With SevenNet-l3i5 (machine-learned potential), we obtain for CuSnO<sub>3</sub> (copper stannate) (space group #62) a formation enthalpy of -1.04 eV atom⁻¹.
With DFT (r2SCAN), we obtain for the Pt-Cu compound Pt<sub>4</sub>Cu (space group #139) a V/N of 14.6 Å³/atom.
With MACE-MPA-0 (machine-learned potential), we obtain for the V-Ru-Ni compound VRuNi<sub>2</sub> (space group #123) a formation enthalpy of -0.20 eV atom⁻¹.
With hybrid DFT (HSE06), we obtain for LiAg<sub>3</sub>I<sub>4</sub> (lithium silver iodide) (space group #121) (under biaxial strain of +3% in the (001) plane, other dimensions fixed) a calculated E<sub>g</sub> of 3.02 eV.
Calculations on BaAl<sub>2</sub>C<sub>2</sub> (barium aluminum carbide) (space group #164) with DFT (PBEsol) yield a lowest zone-centre optic mode frequency (negative when imaginary) of 91.13 cm-1.
Calculations on CsH<sub>2</sub>I (space group #59) with DFT (r2SCAN) (remark: without LO-TO splitting) yield an ω<sub>max</sub>(Γ) of 4346 cm-1.
Calculations on NbCoSi (space group P-62m) with DFT (PBEsol) yield a bulk modulus B of 232 GPa.
With optB86b-vdW, we obtain for Rb<sub>2</sub>PdCdHgCl<sub>8</sub> (space group #8) (remark: doubtful) a m<sub>h</sub>* (harmonic average over directions) of 4.437 m_e.